Calculated properties

transition-state theory on r²SCAN+rVV10 (no better than guessing on published processes) predicts that the initial uptake of bis(tert-butylimido)bis(dimethylamido)molybdenum after the inhibitor acetylacetone (enol) (100 Pa; a layer with a one-molecule gap in each cell wherever it stays) on bare W(110) versus amorphous Si3N4 with 4.3 NH2 and 4.3 NH per nm² (precursor at 10 Pa) (remark: this method missed its lab check on sticking probabilities; first steps on ideal surfaces, not a film's selectivity; one patch of a glass that a learned potential made; the limits are for a further step that takes 1 s or no time; the slab has a lower form; this approach missed its lab check on selectivity; uptake on W(110) may be too low) has a minimum log10 ratio of the uptake rate on W(110) to that on Si3N4 at 150 °C of -12.2, a minimum log10 ratio of the uptake rate on W(110) to that on Si3N4 at 250 °C of -12.6, a minimum log10 ratio of the uptake rate on W(110) to that on Si3N4 at 350 °C of -12.9, an upper bound of log_10(r_W(110)/r_Si3N4), r = uptake rate, at 150 °C of -6.8, an upper bound of log_10(r_W(110)/r_Si3N4), r = uptake rate, at 250 °C of -5.8 and an upper bound of log_10(r_W(110)/r_Si3N4), r = uptake rate, at 350 °C of -5.1.